DFT results

## SnSb2Te4 (space group R-3m), neutral oxygen at an interstitial site, 28-atom cell
rev-vdW-DF2 results
calculated max. energy gap near EF: 0.212 eV
calculated energy gap between occupied and unoccupied states: 0.212 eV

## LaBiO3 (space group R3c), substitutional lead on the bismuth site, 1 in 6
PET-OMat-S (machine-learned potential) results
ΔE_sub: 0.8 eV

## MnP-type CrP, (001) facet, 11.8 Å film
PBEsol results
remark: doubtful
work function Φ: 4.9 eV

## VTaC2 (space group P4/mmm), substitutional boron on the carbon site (next to 4 Ta and 2 V), 1 in 16
PBEsol results
cell length a: 3.061 Å
c-axis lattice parameter: 4.303 Å
average of the 6 shortest interatomic distances from the doping site: 2.174 Å
relative variation of the volume per atom: 0.525 %

## In3AlSb4 (space group Pmm2)
PBE results
cell length a: 4.613 Å
b-axis length: 9.247 Å
c-axis lattice parameter: 6.529 Å
theoretical density: 5.119 g/cm^3
mean nearest-neighbour distance: 2.787 Å
average distance from Sb to its 4 nearest neighbors: 2.829 Å

## TaNbN (space group P3m1), substitutional molybdenum on the tantalum site, 1 in 9
PBEsol results
cell length a: 3.100 Å
c-axis lattice parameter: 4.783 Å
average of the 3 shortest interatomic distances from the doping site: 2.147 Å
relative variation of the volume per atom: -0.432 %

## SnSiO4 (space group Cmmm), substitutional gallium on the tin site, 1 in 4
r2SCAN results
cell length a: 6.225 Å
b-axis length: 6.420 Å
c-axis lattice parameter: 2.906 Å
average of the 6 shortest interatomic distances from the doping site: 1.978 Å
relative variation of the volume per atom: -2.042 %

## ZnAlGaSe4 (space group I-4)
SevenNet-0 (machine-learned potential) results
elastic constant C44: 27.54 GPa
highest Gamma-point phonon wavenumber of the calculated cell: 328.5 1/cm
Poisson's ratio νH in the Hill approximation: 0.269
vL (polycrystal): 3.763 km s⁻¹
transverse sound velocity vt of the polycrystalline aggregate: 2.116 km s⁻¹
elastic-constant Debye temperature TD: 239.7 K

## β-Si3N4, neutral missing nitrogen atom (site 2 of 2), 28-atom cell
LDA results
remark: doubtful
calculated max. energy gap near EF: 1.181 eV
measured: undoped Si3N4 (amorphous): band gap = 5.0 eV (stoichiometric)

## WTe2 (space group Pmn21), I substituting for Te (site 3 of 4), 1 in 16
SevenNet-l3i5 (machine-learned potential) results
remark: doubtful: it includes the strain energy of another functional's geometry
ΔE_sub: 0.2 eV

## TaN (space group P-6m2), substitutional hafnium on the tantalum site, under -2.4% of biaxial strain in the (0001) plane, 12.5% Hf
PBEsol results
cell length a: 2.854 Å
c-axis lattice parameter: 2.907 Å
average of the 6 shortest interatomic distances from the doping site: 2.227 Å
relative variation of the volume per atom: 0.280 %

## WAl4 (space group I4/m), (110) facet, 13.9 Å film
BLYP results
calculated band-gap energy: 0.0 eV

## PbSi4C5 (space group I-4), neutral interstitial silicon, 30-atom cell, from the pure elements
PBE results
remark: doubtful: it includes the strain energy of another functional's geometry
defect formation enthalpy ΔHf: 8.1 eV

## W2B (space group I4/mcm), substitutional rhenium on the tungsten site, under -2% of biaxial strain in the (001) plane, 6.25% Re
PBE results
density of states within about 0.4 eV of the Fermi energy: 0.555 states/eV per atom

## Ta5WC6 (space group Cmmm)
PET-OMAD-S (machine-learned potential) results
G_Hill: 151.7 GPa
E_Hill: 392.3 GPa

## WMo3S6Se2 (space group Pmm2), neutral antisite sulfur on the molybdenum sublattice (next to 2 S and 4 Se), 24-atom cell, from the pure elements
PET-MAD-S 1.6+D3(BJ) (machine-learned potential) results
defect formation enthalpy ΔHf: 5.5 eV

## TiNbO4 (space group I-4m2)
PBEsol results
remark: doubtful
density of states within about 0.4 eV of the Fermi energy: 0.500 states/eV per atom
spin polarisation near the Fermi level: 40.85 %

## Ni2GeSi (space group P21/m), (001) surface, 11.3 Å film
PBE results
work function Φ: 4.2 eV

## Cu2CdTiS4 (space group I-42m), (100) facet, 5.4 Å film
PBE results
remark: doubtful: it includes the strain energy of another functional's geometry
specific surface energy: 0.7 J m-2

## HfZrN2 (space group P4/mmm)
SevenNet-l3i5 (machine-learned potential) results
enthalpy of mixing ΔH_mix from the Fm-3m end members ZrN and HfN: 1.026 meV per atom

## Li2NbBiO6 (space group R-3), (11-20) facet, 5.2 Å film
PBE results
valence band maximum below the vacuum level: 6.6 eV

## Pd3PtGe2Si2 (space group Pm)
PBEsol results
ΔEf: -0.6 eV per atom

## CdZnS2 (space group R3m), (11-20) facet, 7.9 Å film
HSE06@PBE results
calculated direct gap Eg,dir: 3.044 eV

## As4P (space group Cm), substitutional silicon on the arsenic site (site 3 of 8), 1 in 24
LDA results
ΔE_sub: 0.2 eV

## LaTe, (001) film, about 10 Å thick, with Y for the outermost La
PBEsol results
work function Φ: 3.0 eV

## PbSb2O6-type CaSb2O6 (space group P-31m), (11-20) facet, 7.9 Å film
PET-MAD-S 1.6 (machine-learned potential) results
specific surface energy: 1.5 J m-2

## Y3Au2 (space group P4/mbm), neutral hydrogen at an interstitial site, 30-atom cell, Au-rich
PW91 results
remark: doubtful: it includes the strain energy of another functional's geometry
defect formation enthalpy ΔHf: -0.9 eV

## SnCuO2 (space group P4mm), free-standing 2D crystal, 3 layers
PBE+D3(BJ) results
remark: doubtful: the k-mesh, or the interpolation on it, may be too coarse
density of states within about 0.2 eV of the Fermi energy: 0.363 states/eV per atom

## Lu2Pd2In (space group P4/mbm), (100) facet, 7.5 Å film
SCAN results
work function Φ: 3.4 eV

## Al2AsP (space group P21/m)
PBEsol results
hole conductivity effective mass (directional harmonic mean): 0.280 mₑ
G_Hill: 38.12 GPa
E_Hill: 96.97 GPa
highest Gamma-point phonon wavenumber of the calculated cell: 420.2 1/cm
enthalpy of mixing ΔH_mix from the R-3m end members AlP and AlAs: 10.37 meV per atom
Poisson's ratio νH in the Hill approximation: 0.272

## HfTaPtSe6 (space group Cm)
LDA results
remark: doubtful: it includes the strain energy of another functional's geometry
ΔEf: -0.8 eV per atom

## IrO2 (space group P42/mnm), N substituting for O, 1 in 16
PBEsol results
cell length a: 4.475 Å
c-axis lattice parameter: 3.151 Å
average of the 3 shortest interatomic distances from the doping site: 1.915 Å
relative variation of the volume per atom: 0.042 %